Computed values

With PBEsol+DMFT at 600 K, we obtain for RbVCl₃ in P6₃/mmc a magnetic-ion share of the DOS at whichever edge of that gap has the smaller share of 87 %.